Simulation summary

crystal  space group  system  theory  remark  result
pristine (-111) facet of m-ZrO2  -  Ti atom (in C9H21O3Ti; bonded to 3 O, and to 2 O of the surface) of reacted Ti(OiPr)4 (split into C9H21O3Ti (on O and Zr) and C3H7O (on Zr)), coverage 0.56 per nm²  HSE06 ΔSCF on r2SCAN+rVV10 geometries  not checked against measurements; other products may be lower; less sure, as electrons probably drifted into a level that the hole pulls down; less sure for a transition metal in a compound  core-level Ti 2p3/2 binding-energy shift (relative to Ti bonded to 4 O in gaseous Ti(OiPr)4) 0.39 eV
first intermediate in the aqueous cleavage of the Zr-N bond of Zr(OH)3-NHZr(OH)3 (a cluster model of the oxidised surface of a nitride of Zr) by HF2⁻  -  3 further explicit waters, etchant at 1 mol/L, a path on which the metal first binds the new group; at this point: with the bond whole and a new group other than water on the metal  ωB97M-V/SMD//B3LYP-D4  -  Zr-N Wiberg bond order (bond to the leaving group) 0.49
amorphous InGaZnO4 (cooled at 270 K/ps)  -  O atom (bonded to 1 In, 1 Ga and 1 Zn; 3.60 Å from the defect) at interstitial H (charge +1; as a hydroxyl; nearest metals Zn at 2.6 Å, In at 2.6 Å, In at 2.7 Å, Zn at 2.9 Å and Ga at 3.2 Å)  LAK on r2SCAN geometries  such values missed their lab check; a learned potential made the glass; includes a lasting rearrangement of the glass  quadrupole coupling C_Q of ¹⁷O 4.85 MHz
zinc-blende SiGe  F-43m  P on Ge's site next to interstitial O, an ordered alloy, charge -1, C2v symmetry, local vibrational mode: the 5th highest of 8, mostly of atoms other than the defect's O and P  DFT-r2SCAN  -  harmonic wavenumber 423 cm-1
the reaction Si3H8* → SiH3SiHSiH3* + H* on Si-terminated tetragonal MoSi2(112) precovered with 5.6 I per nm²  -  1.24 nm² cell  harmonic transition-state theory on optB88-vdW//rev-vdW-DF2  the same calculation in rev-vdW-DF2 missed its lab check on clean surfaces' barriers; the barrier may be far too high, as the path may not begin at the reactant's lowest pose; the surface itself rearranges; the layer rearranges into a higher form than its reference, and a lower one may exist; the search may have missed a lower arrangement of the layer  log10 of the reaction probability per collision from the gas (300 °C, if the layer doesn't block it) -11.5
reaction Mo(C6H6)(CO)3* + O* → Mo(cyclo[CCHCHCHCHCH])(CO)3* + OH* on Mo(110) precovered with 9.1 O per nm²  -  1.75 nm² cell  harmonic transition-state theory on optB88-vdW//rev-vdW-DF2  the same calculation in rev-vdW-DF2 missed its lab check on clean surfaces' barriers; the barrier may be far too high, as the path may not begin at the reactant's lowest pose; may be too fast, as any rise to the separated fragments isn't counted  log10 of the forward rate constant in s⁻¹ (200 °C, per site at unit coverages) -16.1; log10 of the forward rate constant in s⁻¹ (300 °C, per site at unit coverages) -10.8; log10 of the forward rate constant in s⁻¹ (400 °C, per site at unit coverages) -7.2
As replacing Ga near the interface between an Al2O3 overlayer and cation-terminated In0.5Ga0.5As(001)  -  3.1 Å into the In0.5Ga0.5As from interface 1, the upper cation-terminated (001) face of In0.5Ga0.5As against Al2O3, at a site bonded to 4 As  TASK  one site in one model; the defect moves or rebonds away from this site; the same calculation in HSE06 missed its lab check  effective correlation energy U (charge +1) 0.28 eV
the gas-phase ligand exchange InCl3 + SiH2I2 → InCl2I + SiH2ClI  -  -  transition-state theory with Eckart tunneling on ωB97M-V//ωB97X-D3(BJ)  not checked against measurements  log10 of the rate constant in cm³ molecule⁻¹ s⁻¹ (100 °C, high-pressure limit) -18.6; log10 of the rate constant in cm³ molecule⁻¹ s⁻¹ (200 °C, high-pressure limit) -17.9; log10 of the rate constant in cm³ molecule⁻¹ s⁻¹ (300 °C, high-pressure limit) -17.3; log10 of the rate constant in cm³ molecule⁻¹ s⁻¹ (400 °C, high-pressure limit) -17.0
the reaction Rh(CH2CHCH2)(CO)2* → Rh(CH2CHCH)(CO)2* + H* on Si-terminated MnP-type RhSi(011) (axes b < a < c) precovered with 20.2 Rh per nm²  -  1.58 nm² cell  harmonic transition-state theory on rev-vdW-DF2  this method missed its lab check on clean surfaces' barriers; the barrier may be too high, as the path starts above the reactants' lowest state; may be too fast, as any rise to the separated fragments isn't counted  log10 of the reaction probability per collision from the gas (300 °C) 0.0
aqueous cleavage of the In-O bond of In(OH)2(H2O)-OZn(OH)(H2O)2 (a cluster model of an oxide of In, Ga, Zn or Sn, such as IGZO or ITO) by H2O2 (keeping its O-O bond)  -  3 further explicit waters, etchant at 1 mol/L, a path on which the metal first binds the new group  PBE0-D3(BJ)/SMD//B3LYP-D4  this method missed its lab check; includes the metal's uptake of water; the metal may hold too few waters; forms with a further bridge, which can be much lower, were left out  Gibbs energy of the first transition state relative to the separated reactants (In-O forms, 25 °C) 1.3 kJ/mol; Gibbs energy of the first intermediate relative to the separated reactants (with the bond whole and a new group other than water on the metal, 25 °C) 2.0 kJ/mol; Gibbs energy of the second intermediate relative to the separated reactants (with the bond whole and a new group other than water on the metal, 25 °C) -9.1 kJ/mol; Gibbs energy of the third transition state relative to the separated reactants (In-O breaks, 25 °C) 26.8 kJ/mol; Gibbs energy of the product complex relative to the separated reactants (25 °C) 3.4 kJ/mol
α-cristobalite SiO2(101) surface with 4.9 single silanol groups per nm²  -  band of the Si-O stretch of OH bonded to Si (mixed with the motion of the slab's own bonds; the higher in wavenumber of 2 such; 3 modes per cell) at the reacting site before the step O-Hf(C5H5)2Cl* + H2O → O-Hf(C5H5)2(OH)* + HCl (earlier: HfCp2Cl2 binds at O-H and loses Cl as HCl), 1.6 nm² cell  r2SCAN+rVV10  not checked against measurements  infrared intensity (per cell, field normal to the surface) 80 km/mol
GaAs  -  Ga_As-N_As complex, charge -1, Cs symmetry, local vibrational mode: the 2nd highest of 3  DFT-r2SCAN  the cell may be too small  share of the mode's kinetic energy (on the defect's N) 0.94; angle of the motion from a ⟨110⟩ direction (for the defect's N) 1 degrees
Ru  P6_3/mmc, hexagonal  free-standing (0001) slab, 2.99 nm thick,, 14 atomic layers, with 7.9 H atoms/nm² adsorbed in an ordered layer on the top face  DFT-r2SCAN  -  height of H above the film's highest atom 1.04 Å; shortest distance from adsorbed H to Ru 1.87 Å
amorphous In2O3 network  -  reaction In-O + CH3OH → In-OCH3 + H-O of one molecule with one In-O bond, at one 2.23 Å bond picked for a low transition state, with the attacked In bonded to 5 O, and the leaving O to 4 In at angles of 95°, 109° and 111° to the bond, in the product  r2SCAN+rVV10  a learned potential made the glass; other bonds change too; the molecule falls apart with no barrier  distance from the attacked In to the leaving O 3.48 Å; distance from the attacked In to the molecule's O 2.11 Å; distance from the molecule's O to the transferred H 1.41 Å; distance from the leaving O to the transferred H 1.02 Å
cleavage of SiH3CH3* into SiH2CH3* + H* on a CoSi2(111) slab terminated by Si and pre-covered by 6.3 CH2CHCH2 per nm²  -  1.12 nm² cell  r2SCAN+rVV10//rev-vdW-DF2  the same calculation in rev-vdW-DF2 missed its lab check on clean surfaces' barriers; the surface itself rearranges; the search may have missed a lower arrangement of the layer; no saddle was found on the path  energy of the proposed path's top above the adsorbed reactant 2.34 eV; energy of the proposed path's top relative to the gas-phase reactant 2.00 eV
an extra Ti atom in amorphous Al2O3  -  charge +4, Fermi level at mid-gap, mean over cells' lowest sites  DFT-r2SCAN  not checked against measurements; a learned potential made the glass  solution energy (against bulk Ti) -0.45 eV; solution energy (against a free Ti atom) -5.09 eV
V_O near the a-SiO2/β-Ga2O3(-201) interface  -  3.8 Å into the β-Ga2O3 from interface 2, at a site bonded to 3 Ga  TASK  one site in one model; the same calculation in HSE06 missed its lab check  effective correlation energy U (charge +1) -0.77 eV
amorphous In-Ga-Zn oxide (In:Ga:Zn = 3:1:2)  -  O atom (bonded to 1 In, 1 Ga and 2 Zn; 3.87 Å from the defect) at interstitial H (charge -1; as H on metal; nearest metals Ga at 1.7 Å, In at 1.9 Å, In at 2.3 Å, Zn at 3.2 Å and Ga at 3.5 Å)  LAK on r2SCAN geometries  such values missed their lab check; a learned potential made the glass; usually not the lowest form at this charge  quadrupole coupling C_Q of ¹⁷O 2.02 MHz
sp²-bonded amorphous BN with a single Ir interstitial  -  charge +2, mean over cells' lowest sites  DFT-r2SCAN  the glass is a bond-switching model; an electronic state is unsure  Bader charge of Ir 0.64 e; net spin moment 1 μB
amorphous In-Ga-Zn-O (In:Ga:Zn = 10:1:1)  -  In atom (bonded to 5 O and 1 H; to 6 O without the defect; 2.16 Å from the defect) at an O vacancy holding one H (charge +1; as H on metal; the missing O was bonded to 2 In and 1 Ga; nearest metals In at 1.8 Å, In at 2.2 Å, Ga at 2.8 Å, In at 3.2 Å and In at 3.6 Å)  DFT-r2SCAN  not checked against measurements; a learned potential made the glass; without the cell's charged background, about 0.2 eV higher per unit of positive charge; with the core hole its sign may differ  initial-state In 1s binding-energy shift (relative to its element's mean in the defect-free film) 0.24 eV; initial-state In 1s binding-energy shift (relative to the same atom without the defect) 0.19 eV
m-HfO2  -  Al_Hf-Lu_Hf complex, charge -2  DFT-r2SCAN  -  Bader charge of O (one atom 0.8 Å from the defect's centre) -1.45 e; Bader charge of O (one atom 2.2 Å from the defect's centre) -1.38 e; Bader charge of O (mean over 2 atoms 2.4 Å from the defect's centre) -1.39 e; Bader charge of Hf (one atom 2.8 Å from the defect's centre) 2.64 e; Bader charge of Hf (one atom 3.0 Å from the defect's centre) 2.65 e; Bader charge of O (mean over 2 atoms 3.0 Å from the defect's centre) -1.33 e
Al2O3 (amorphous) on MoS2 (monolayer)  -  S atom (bonded to 3 Mo at 2.35 to 2.36 Å; 3.1 Å from the defect's centre; 1.5 Å into the monolayer MoS2 from the other interface) at an S vacancy (charge 0; 1.6 Å into the monolayer MoS2 from the interface) in a stack  HSE06 ΔSCF on HSE06+D3(BJ) geometries  atoms' shifts narrowly missed their lab check; one small model of the interface  core-level S 2p binding-energy shift (relative to the mean line inside the monolayer MoS2 without the defect) 0.04 eV
Ge-Cl bond of Ge(OH)3-Cl cleaved by HF with H3O⁺ in water  -  3 further explicit waters, etchant at 1 mol/L, its parts already together, associative path  ωB97M-V/C-PCM//B3LYP-D4  this method missed its lab check  Gibbs energy of the reactant complex relative to the separated reactants (25 °C) 30.6 kJ/mol
amorphous Ga2O3  -  Ga atom (bonded to 4 O; 3.01 Å from the defect) at an O vacancy holding two H (charge +2; as one H on metal and a hydroxyl; the missing O was bonded to 3 Ga; nearest metals Ga at 1.8 Å, Ga at 1.9 Å, Ga at 2.3 Å, Ga at 3.0 Å and Ga at 3.7 Å)  HSE06 on r2SCAN geometries  such values missed their lab check; a learned potential made the glass  quadrupole coupling C_Q of ⁷¹Ga 15.0 MHz
WF6 adsorbed on β-Si3N4(0001) with 6.0 Si-H and 6.0 NH per nm²  -  coverage 0.67 per nm², intact  r2SCAN+rVV10  not checked against measurements; the gap nearly closes, so it's sensitive to the cell and method  adsorption energy (negative if bound) -0.35 eV
Mg diffusion along the Σ5 (210)[001] symmetric tilt grain boundary in fcc Rh  -  -  DFT-PBEsol  the same calculation in r2SCAN missed its lab check  migration barrier of the pair of substitutional Mg and a vacancy on Rh sites (along [001]) 1.86 eV; migration barrier of the pair of substitutional Mg and a vacancy on Rh sites (along [1-20]) 2.20 eV; migration barrier of the Mg interstitial or interstitialcy (along [001]) 1.32 eV; migration barrier of the Mg interstitial or interstitialcy (along [1-20]) 1.72 eV
the reaction SiCl2N(C(CH3)(NCH(CH3)2))(CH(CH3)2)* → SiClN(C(CH3)(NCH(CH3)2))(CH(CH3)2)* + Cl* on Ni/Si-terminated NiSi(010) (axes b < a < c)  -  -  rev-vdW-DF2  not checked against measurements  reaction energy (each species adsorbed separately) -0.35 eV
Si  -  Au_Si-Ga_Si complex, net spin 2 μB at charge 0 and 1 μB at charge -1  DD-r2SCAN + one-dimensional multiphonon theory with HSE06 coupling  the spin is unsure; from an extrapolated curve; other routes probably dominate; such values missed their lab check badly, and real capture can be far faster  direct multiphonon capture cross-section at 300 K (electron capture at charge 0) 9.3e-20 cm²; direct multiphonon capture cross-section at 300 K (hole capture at charge -1) 3e-22 cm²
reaction of NbHCl4 with H2 to form NbH2Cl3 and HCl in the gas phase  -  -  ωB97X-D3(BJ)  -  reaction entropy at 298 K and 1 bar 40.1 J/(mol K); zero-point contribution to the reaction enthalpy 4.0 kJ/mol
single Sb atom adsorbed at an A-type, square-microfaceted step of Ni(111)  -  -  RPBE  -  distance to the nearest Ni atom (at the step's foot) 2.59 Å; Bader charge (at the step's foot) 0.18 e; magnitude of its Hirshfeld spin moment (at the step's foot) 0.01 μB
amorphous Al2O3 with 7.2 OH per nm²  -  N atom (in a molecule with no bond to the surface; bonded to 2 C and Si; accepting an H bond from O) of intact adsorbed SiH3(NiPr2), coverage 0.90 per nm²  PBEsol ΔSCF on r2SCAN+rVV10 geometries  its lab check passed, but had no case like this; one small patch, and a learned potential made the glass; the surface is metastable, as it has a lower form  core-level N 1s binding energy (from the vacuum level of the adsorbate-free surface, calibrated to one measured line) 403.78 eV
gallium zinc oxide (amorphous, 1 Ga per 1 Zn)  -  Zn atom (neighbours O at 1.93, 1.95 and 2.06 Å; H at 1.61 Å; nearest metal Zn at 2.58 Å; 1.61 Å from the defect) at an O vacancy holding two H (charge 0; as two H on metals; the missing O was bonded to 2 Ga and 1 Zn; nearest metals Ga at 1.7 Å, Ga at 2.9 Å, Ga at 3.1 Å, Zn at 3.6 Å and Ga at 3.7 Å)  HSE06 on r2SCAN geometries  such values missed their lab check; a learned potential made the glass; includes a lasting rearrangement of the glass  quadrupole coupling C_Q of ⁶⁷Zn 21.8 MHz; field-gradient asymmetry η 0.43